{"compound": "SrPt", "space_group": "Fm-3m, #225", "method": "r²SCAN", "mass density [g/cc]": 8.22, "energy relative to competing phases [meV atom⁻¹]": 215, "cohesion energy [eV atom⁻¹]": 4.42}
{"compound": "Ba4V2O8Te", "space_group": "Cc", "method": "r²SCAN", "net magnetization [μB/atom]": 0.0}
{"compound": "NiPd4Cu", "space_group": "P-3m1", "method": "r²SCAN", "volume [Å³ per atom]": 14}
{"compound": "scandium tantalate", "space_group": "Cmmm, #65", "method": "r²SCAN", "ΔEf [eV atom⁻¹]": -3.4}
{"compound": "Rh4GeB", "space_group": "Pnma", "method": "r²SCAN", "net magnetization [μB/atom]": 0.0}
{"compound": "Ti3N2", "space_group": "Immm, #71", "method": "r²SCAN", "ΔEf [eV atom⁻¹]": -1.7}
{"compound": "La2Pb5Sn3", "space_group": "P4/mmm, #123", "method": "r²SCAN", "mass density [g/cc]": 9.35, "energy relative to competing phases [meV atom⁻¹]": 14, "cohesion energy [eV atom⁻¹]": 3.60, "Fermi-level density of states [per eV per atom]": 0.53}
{"compound": "Pd5Pb3", "space_group": "Pmmn, #59", "system": "(011) surface", "method": "r²SCAN", "electron work function [eV]": 4.3}